Task: estimate the optB88-vdW//rev-vdW-DF2 result for the reaction SiH2N(CH3)2* → N(CH3)2* + SiH2* on Co/Si-terminated CoSi2(110) (remark: the same calculation in rev-vdW-DF2 missed its lab check; the saddle has no imaginary mode on a rigid slab; the barrier may be too low, as DFT didn't follow the whole path).
Answer: activation barrier from the adsorbed reactant 0.68 eV

Task: estimate the r²SCAN result for an O atom (bonded to 2 In and 3 Zn; 3.71 Å from the defect) at an O vacancy holding two H (charge +2; as one H on metal and a hydroxyl; the missing O was bonded to 2 In and 2 Zn; nearest metals Zn at 1.8 Å, In at 2.4 Å, In at 2.4 Å, Zn at 2.8 Å and Zn at 3.6 Å) in amorphous In-Zn oxide (In:Zn = 1:5) (remark: not checked against measurements; a learned potential made the glass; without the cell's charged background, about 0.2 eV higher per unit of positive charge; with the core hole its sign may differ).
Answer: initial-state O 1s binding-energy shift (relative to its element's mean in the defect-free film) 0.45 eV and initial-state O 1s binding-energy shift (relative to the same atom without the defect) 0.42 eV

Task: estimate the harmonic transition-state theory on RPBE//rev-vdW-DF2 result for the reaction Pt(CH3)(Cp)* → Pt(CH3)* + (Cp)* on Pt(111) (remark: the saddle has no imaginary mode on a rigid slab).
Answer: log10 of the backward rate constant in s⁻¹ (300 °C, per site at unit coverages) 8.4

Q: What does PBE0-D3(BJ)//ωB97X-D3(BJ) give for the gas-phase protolysis Co(Me-amd)2 + HCOOH → Co(Me-amd)(HCOO) + HMe-amd (HMe-amd: N,N'-dimethylacetamidine, Me-amd: N,N'-dimethylacetamidinate) (remark: the same calculation in ωB97M-V missed its lab check on transition metals' reaction enthalpies)?
A: The reaction enthalpy at 298 K is -23.4 kJ/mol.

Q: What does r²SCAN give for an O atom (bonded to 1 In and 3 Zn; 3.86 Å from the defect) at an O vacancy with one H 2.7 Å away (charge -1; as H on metal; the missing O was bonded to 1 In and 3 Zn; the metals nearest to the vacant site are Zn at 1.6 Å, Zn at 1.8 Å, In at 2.0 Å, Zn at 2.2 Å and Zn at 3.1 Å) in amorphous In-Ga-Zn oxide (In:Ga:Zn = 5:1:6) (remark: not checked against measurements; a learned potential made the glass; it may ionize in a larger cell; metals trap two of the electrons, and in HSE06 such forms are almost never as stable as charge +1; without the cell's charged background, about 0.2 eV higher per unit of positive charge; with the core hole its sign may differ)?
A: The initial-state O 1s binding-energy shift (relative to its element's mean in the defect-free film) is -0.02 eV and the initial-state O 1s binding-energy shift (relative to the same atom without the defect) is -0.10 eV.

Q: What does r²SCAN give for CdSe:Cl (wurtzite, P6₃mc) with Cl replacing 2.78% of the Se atoms (4.9×10²⁰ cm⁻³) (neutral dopants in a periodic supercell, lattice constants fixed at the undoped r2SCAN+rVV10 values, without SOC) (remark: the same calculation in HSE06 missed its lab check)?
A: The rise of the absorption edge (undoped host with as many electrons in rigid bands) is 1.240 eV, the optical effective mass (undoped host with as many electrons in rigid bands) is 0.333 m_e and the unscreened plasma energy (undoped host with as many electrons in rigid bands) is 1.42 eV.

Q: What does harmonic transition-state theory on RPBE//rev-vdW-DF2 give for the reaction CoH(PF3)4* → Co(PF3)4* + H* on Co/Si-terminated CoSi(100) precovered with 14.1 Si per nm² (1.56 nm² cell) (remark: the surface itself rearranges; may be too fast, as any rise to the separated fragments isn't counted; the reactant is unbound in this method, so this means little)?
A: The log10 of the forward rate constant in s⁻¹ (200 °C) is 9.3, the log10 of the forward rate constant in s⁻¹ (300 °C) is 10.0 and the log10 of the forward rate constant in s⁻¹ (400 °C) is 10.5.

Q: What does r2SCAN on r2SCAN+rVV10 geometries give for a surface O atom (bonded to H and 3 In; 0.8 Å below the adsorbate-free surface's top heavy atom) beside reacted HCOOH (split into CHO2 (on In) and H (on O)) on bixbyite-phase In2O3 (111) surface after fluorination (3.4 × 10¹⁴ bridging F atoms/cm²) (adsorbed at a surface density of 0.56 × 10¹⁴ per cm²) (remark: other products may be lower)?
A: The Bader charge of O (ground state) is -1.31 e and the Bader charge of O (with the core hole, counting its charge) is -0.87 e.

Q: What does r²SCAN give for a tellurium-on-oxygen substitution in α-Al2O3 (μ_tot(q = +5) = 1 μB, μ_tot(q = +4) = 0 μB, q = +4 in a metastable atomic configuration) (remark: it has rearranged away from the named sites; an unsure charge correction; such values missed their lab check)?
A: The relaxation energy (charge +5, from the geometry of charge +4) is 1.25 eV, the Huang Rhys factor (charge +5, from the geometry of charge +4) is 29, the effective phonon energy (charge +5, along the +5/+4 configuration coordinate) is 34 meV, the relaxation energy (charge +4, from the geometry of charge +5) is 1.26 eV, the Huang Rhys factor (charge +4, from the geometry of charge +5) is 25 and the effective phonon energy (charge +4, along the +5/+4 configuration coordinate) is 40 meV.

Q: What does HSE06 ΔSCF on r2SCAN+rVV10 geometries give for an O atom (in C2F3O2; bonded to C, and to Y of the surface) of the adsorbed product of the step OH* + CF3COOH → O2CCF3* + H2O on hydroxylated bixbyite Y2O3(111), with 3.1 bridging OH per nm² (coverage 0.52 per nm²) (remark: its lab check passed, but had no case like this; the product may have lower forms; less sure, as electrons probably drifted into a level that the hole pulls down)?
A: The core-level O 1s binding energy (from the vacuum level of the adsorbate-free surface, calibrated to one measured line) is 536.51 eV and the core-level O 1s binding-energy shift (relative to the substrate's own line) is 3.70 eV.

Q: What does DD-PBE0 on HSE06 geometries give for Cr on Ti's site in tetragonal SrTiO3 (I4/mcm) (charge -1, spin 3/2, about C1 symmetry, nucleus: Cr with 6 O at 1.97 to 1.99 Å, part of the defect and with the most spin) (remark: transition-metal guests' couplings missed their lab check; some of the distortion may be the host's own; its structure isn't quite that of the measured centre; the orbital term is left out, and may be large)?
A: The isotropic ⁵³Cr hyperfine coupling a is 29.4 MHz and the axial ⁵³Cr hyperfine coupling b (A∥ = a + 2b) is -0.04 MHz.

Task: estimate the r²SCAN result for oxygen interstitial in low-density a-InGaZnO4 with a density of 4.75 g cm⁻³ (at a site where it rests at charge 0 as a peroxide ion, with O bonded to Ga at 1.90 Å, In at 2.28 Å, and O bonded to Zn at 2.15 Å, In at 2.25 Å, In at 2.26 Å, Fermi level at the conduction band minimum, against ½O2) (remark: a learned potential made the glass; not checked against measurements, and a related check on crystals missed; a single hole may be bound too weakly; one site in one model; includes a lasting rearrangement of the glass; a lower form of another sort isn't counted).
Answer: formation energy (charge -1) -0.28 eV

Q: What does HSE06 on r2SCAN geometries give for an H atom (neighbours Zn at 1.68 Å (which has 3 O), In at 1.91 Å (5 O); nearest O at 2.59 and 2.82 Å) at an O vacancy holding one H (charge -1; as H on metal; the missing O was bonded to 2 In and 2 Zn; nearest metals Zn at 1.9 Å, In at 2.1 Å, Zn at 2.7 Å, In at 3.0 Å and Ga at 3.2 Å) in amorphous indium gallium zinc oxide with an atomic ratio of In:Ga:Zn = 1:1:2 (remark: such values missed their lab check, which had only other elements; a learned potential made the glass; metals trap two of the electrons, and in HSE06 such forms are almost never as stable as charge +1)?
A: The quadrupole coupling C_Q of ²H is 0.059 MHz and the field-gradient asymmetry η is 0.42.

Q: What does r²SCAN give for an In atom (bonded to 6 O; 3.55 Å from the defect) at an O vacancy (charge +2; the missing O was bonded to 2 In and 1 Ga; nearest metals Ga at 2.2 Å, In at 2.5 Å, Ga at 2.5 Å, In at 2.9 Å and In at 3.5 Å) in a-In-Ga-O (cation ratio In:Ga = 1:2) (remark: not checked against measurements; a learned potential made the glass; without the cell's charged background, about 0.2 eV higher per unit of positive charge; with the core hole its sign may differ)?
A: The initial-state In 1s binding-energy shift (relative to its element's mean in the defect-free film) is -0.02 eV and the initial-state In 1s binding-energy shift (relative to the same atom without the defect) is -0.29 eV.

Q: What does r²SCAN give for an O atom (neighbours Ga at 1.90 Å (which has 4 O), Zn at 2.07 Å (5 O), In at 2.08 Å (4 O), Zn at 2.08 Å (3 O); 2.57 Å from the defect) at interstitial H (charge -1; as H on metal; nearest metals Zn at 1.6 Å, In at 2.1 Å, In at 2.6 Å, In at 3.0 Å and In at 3.4 Å) in amorphous indium gallium zinc oxide with an atomic ratio of In:Ga:Zn = 2:1:2 (remark: such values missed their lab check; a learned potential made the glass; usually not the lowest form at this charge)?
A: The quadrupole coupling C_Q of ¹⁷O is 2.54 MHz and the field-gradient asymmetry η is 0.78.

Q: What does r2SCAN molecular dynamics give for the recoil ejection of OH from the surface of 2×1 reconstructed Si0.5Ge0.5(100) surface, each dimer atom bearing one H, with O added at a density of 13.1 per square nanometre (whole OH group kicked along the outward surface normal, 1 O–Si bond to the surface, group's O atom 0.26 Å below the topmost atom, 1.22 nm² cell, 0 K) (remark: not checked against measurements)?
A: The outward kinetic energy left to the OH once it has escaped (estimated after a recoil of 7.268 eV) is 0.51 eV and the outward kinetic energy left to the OH once it has escaped (estimated after a recoil of 8.484 eV) is 2.06 eV.

Task: estimate the result of a mean-field microkinetic model on r2SCAN+rVV10//rev-vdW-DF2 (worse than guessing on published processes) for Ir thermal ALD process IrH(PF3)4/O2/CH3OH on Ir(111) (doses: 10 Pa for 2 s then 100 Pa for 10 s then 100 Pa for 10 s, with 5 s purges) (remark: this model missed its lab check; unlimited, CVD-like growth from an endless supply of gas).
Answer: net Ir growth per cycle (300 °C) 0.53 atoms/nm²

Q: What does RPBE give for lateral Ru diffusion within the coincidence-lattice interface of Ir(111) on Ti-terminated TiN(111) (16:13 supercell match, relative rotation 13.9°, with the strain (0.8% and 0.8%) applied to TiN) (remark: the same calculation in r2SCAN missed its lab check; an idealized interface; metastable, as the host can rebuild around the defect)?
A: The activation energy including any defect formation (along [-101]) is 3.79 eV and the activation energy including any defect formation (along [1-21]) is 3.79 eV.

Task: estimate the r2SCAN ΔSCF result for P on Si's site next to interstitial H in HfSiO4 (I41/amd) (charge -2, atom: P with 3 O at 1.57 to 1.60 Å and 1 Si at 2.30 Å, part of the defect) (remark: such values missed their lab check, which had only other elements).
Answer: core-level P 2p binding-energy shift (relative to P on Si's site at charge +1) -3.05 eV, initial-state part of the P 2p shift (relative to P on Si's site at charge +1) -2.70 eV and final-state (screening) part of the P 2p shift (relative to P on Si's site at charge +1) -0.35 eV

Q: What does r2SCAN-D4/SMD//B3LYP-D4 give for the aqueous oxidation of the Si-Si bond of Si(OH)3-SiH2CH3 (a cluster model of carbon-doped silicon) by H2O2 (3 additional explicit water molecules, 1 M etchant, stepwise oxidation) (remark: this method missed its lab check)?
A: The Gibbs energy of the reactant complex relative to the separated reactants (25 °C) is 15.3 kJ/mol, the Gibbs energy of the first transition state relative to the separated reactants (Si-O forms and 3 H transfers, 25 °C) is 66.6 kJ/mol, the Gibbs energy of the intermediate relative to the separated reactants (adduct, 25 °C) is 51.4 kJ/mol, the Gibbs energy of the second transition state relative to the separated reactants (Si-O forms, Si-Si breaks, O-O breaks and H transfer, 25 °C) is 55.5 kJ/mol and the Gibbs energy of the product complex relative to the separated reactants (25 °C) is -545.4 kJ/mol.

Q: What does LAK on r2SCAN geometries give for an In atom (bonded to 6 O; to 5 O without the defect; 2.84 Å from the defect) at interstitial H (charge +1; as a hydroxyl; nearest metals In at 2.6 Å, In at 2.7 Å, In at 2.8 Å, Zn at 3.0 Å and In at 3.1 Å) in a-In-Zn-O (cation ratio In:Zn = 1:1) (remark: such values missed their lab check, which had only other elements; a learned potential made the glass)?
A: The quadrupole coupling C_Q of ¹¹⁵In is -182 MHz.

Task: estimate the r²SCAN result for an O atom (bonded to 1 In and 2 Ga; 3.71 Å from the defect) at an O vacancy (charge +2; the missing O was bonded to 1 In and 2 Ga; nearest metals Ga at 2.1 Å, Ga at 2.3 Å, In at 3.2 Å, In at 3.4 Å and Ga at 3.5 Å) in amorphous indium gallium zinc oxide with an atomic ratio of In:Ga:Zn = 1:2:1 (remark: not checked against measurements; a learned potential made the glass; the structure isn't a minimum in HSE06; includes a lasting rearrangement of the glass; without the cell's charged background, about 0.2 eV higher per unit of positive charge; with the core hole its sign may differ).
Answer: initial-state O 1s binding-energy shift (relative to its element's mean in the defect-free film) 0.22 eV and initial-state O 1s binding-energy shift (relative to the same atom without the defect) -0.26 eV

Task: estimate the HISS + transition-state theory with a kT/h prefactor result for an oxygen vacancy close to the Si(001)–SiO2 interface in structural model 3 (0.1 Å into the amorphous SiO2 from interface 1, total charge 0, reaction: Si-Si + NH3 → Si-NH2 + H-Si) (remark: one path at one site in one model; the bonds that change differ from those named; may include a change elsewhere in the stack; not checked against measurements).
Answer: log10 of the zero-point-corrected forward rate per second (at 125 °C) -7.8, log10 of the zero-point-corrected forward rate per second (at 400 °C) 0.9, log10 of the zero-point-corrected reverse rate per second (at 125 °C) -15.6 and log10 of the zero-point-corrected reverse rate per second (at 400 °C) -3.7

Q: What does transition-state theory with Eckart tunneling on PBE0-D3(BJ)//ωB97X-D3(BJ) give for the gas-phase reaction MoCp2 + cyclo[NHSiH2NHSiH2] → MoH(cyclo[NSiH2NHSiH2])Cp2 (second reactant: a molecular model of a silazane ring of two Si; surface modeled: silicon nitride) (remark: not checked against measurements; a structure keeps a stray imaginary mode; needs a change of spin, so may be far slower; another path, which needs no crossing of spins, may set the rate)?
A: The log10 of the rate constant in cm³ molecule⁻¹ s⁻¹ (100 °C, singlet path, high-pressure limit) is -19.9, the log10 of the rate constant in cm³ molecule⁻¹ s⁻¹ (200 °C, singlet path, high-pressure limit) is -19.0, the log10 of the rate constant in cm³ molecule⁻¹ s⁻¹ (300 °C, singlet path, high-pressure limit) is -18.4 and the log10 of the rate constant in cm³ molecule⁻¹ s⁻¹ (400 °C, singlet path, high-pressure limit) is -17.9.

Q: What does HSE06 give for an iridium-on-tin substitution in cassiterite (SnO2) (charge +1, spin 1, about D2h symmetry, nucleus: Sn with 6 O at 2.06 to 2.07 Å, 4.77 Å from the atom with the most spin, mean of 4 alike) (remark: the isotropic part lacks core polarization)?
A: The principal ¹¹⁹Sn hyperfine value (smallest in size) is 1.67 MHz, the principal ¹¹⁹Sn hyperfine value (middle in size) is 2.33 MHz and the principal ¹¹⁹Sn hyperfine value (largest in size) is 2.40 MHz.

Task: estimate the finite-field PBEsol result for those unreacted N-H bonds that were held in place (7 per cell) around the step O-H* + HfCl4 → O-HfCl3* + HCl on β-Si3N4(0001) with 6.0 OH/nm² and 6.0 NH/nm² (A_cell = 1.5 nm²) (remark: not checked against measurements; the product may have lower forms; each bond is taken as a local mode).
Answer: summed infrared intensity of their stretches (after the step, field normal to the surface) 73 km/mol

Task: estimate the RPBE-D3//r2SCAN+rVV10 result for Ti(OiPr)4 adsorbed on bare In0.5Ga0.5As(110) (intact molecule, surface coverage 0.51 nm^-2) (remark: the same calculation in r2SCAN+rVV10 missed its lab check; the alloy is an ordered stand-in).
Answer: adsorption energy (negative if bound) -1.27 eV

Q: What does binary-encounter-Bethe (BEB) theory on G0W0 levels//ωB97X-D3(BJ) give for gaseous CH2FCHF (name: 1,2-difluoroethyl radical) (remark: not checked against measurements)?
A: The total electron-impact ionization cross section at 70 eV is 6.75 Å², the total electron-impact ionization cross section at 100 eV is 7.03 Å², the total electron-impact ionization cross section at 200 eV is 6.16 Å², the total electron-impact ionization cross section at 500 eV is 3.91 Å² and the total electron-impact ionization cross section at 1000 eV is 2.45 Å².

Q: What does r2SCAN+rVV10 give for the etch step (*Si)SiBr3 + H(g) → *Si• + SiHBr3(g) (H• breaking the last Si-Si back bond) on Si(111), with one H on each top Si atom (1.15 nm² cell) (remark: its k-points omit Γ, so the gap may be too wide)?
A: The highest occupied level of the slab (before the step, relative to vacuum) is -5.34 eV, the lowest unoccupied level of the slab (before the step, relative to vacuum) is -3.91 eV, the highest occupied level of the slab (after the step, with any gaseous product gone, relative to vacuum) is -5.06 eV and the lowest unoccupied level of the slab (after the step, with any gaseous product gone, relative to vacuum) is -3.96 eV.

Q: What does r²SCAN give for an In atom (with a share of the trapped electrons; neighbours O at 2.14, 2.17, 2.21 and 2.22 Å; nearest metal Ga at 2.75 Å; 3.59 Å from the defect) at an O vacancy holding one H (charge -1; as H on metal; the missing O was bonded to 1 In and 2 Ga; nearest metals In at 1.9 Å, Ga at 2.0 Å, Ga at 2.8 Å, Ga at 3.5 Å and Ga at 3.6 Å) in a-In-Ga-O (cation ratio In:Ga = 1:5) (remark: not checked against measurements; a learned potential made the glass; it may ionize in a larger cell; metals trap two of the electrons, and in HSE06 such forms are almost never as stable as charge +1; without the cell's charged background, about 0.2 eV higher per unit of positive charge; with the core hole its sign may differ)?
A: The initial-state In 1s binding-energy shift (relative to its element's mean in the defect-free film) is -0.40 eV and the initial-state In 1s binding-energy shift (relative to the same atom without the defect) is -0.72 eV.

Task: estimate the r2SCAN-D4/SMD//B3LYP-D4 result for the aqueous cleavage of the Si-O bond of Si(CH3)2(OH)-OSiH3 (a cluster model of a low-k organosilicate) by HF with H3O⁺ (3 further explicit waters, etchant at 1 mol/L, its parts already together, direct path with no adduct) (remark: this method missed its lab check; the change with temperature is unreliable).
Answer: log10 of the Eyring rate per bond in s⁻¹ (80 °C, 1 mol/L of preassociated etchant) -1.1

Q: What does r²SCAN give for a Zn atom (bonded to 4 O; 2.41 Å from the defect) at interstitial H (charge +1; as a hydroxyl; nearest metals Zn at 2.3 Å, Zn at 2.4 Å, In at 2.5 Å, Zn at 2.5 Å and Zn at 2.6 Å) in a-In-Zn-O (cation ratio In:Zn = 1:2) (remark: such values missed their lab check; a learned potential made the glass)?
A: The quadrupole coupling C_Q of ⁶⁷Zn is 16.2 MHz and the field-gradient asymmetry η is 0.36.